Calculated properties

Lu2Te3 (R-3), (11-20) surface, 14.6 Å film; DFT-r2SCAN; calculated band gap: 1.38 eV
Cu2Sc3CsTe6 (C2/m), neutral missing Sc atom (6-fold site), 36-atom cell, from the pure elements; r2SCAN+D3(BJ)-ATM (remark: doubtful); formation energy: 4.98 eV
Ag2CuInS4 (I-4); DFT-HSE06; density of states within about 0.4 eV of the Fermi level: 0.544 states/eV per atom
(10-11) In2Ni2Mg3 surface (R-3m), 11.5 Å film; DFT-HSE06; calculated band gap: 0.00 eV
CuCa3 (P4/mmm); DFT-r2SCAN; lattice constant a: 3.651 Å; lattice constant c: 9.554 Å
GaCoV2 (P4/mmm), neutral missing Ga atom, 32-atom cell; DFT-HSE06; density of states within about 0.4 eV of the Fermi level: 0.675 states/eV per atom
Hf2TaNbGe2 (Immm), Zr substituting for Hf, 1 in 10; r2SCAN+SOC (remark: doubtful: it includes the strain energy of another functional's geometry); substitution energy: -0.26 eV
PtNi2Cu3 (P3m1), (11-20) surface, 6.5 Å film; DFT-r2SCAN (remark: doubtful); surface energy: 1.96 J/m2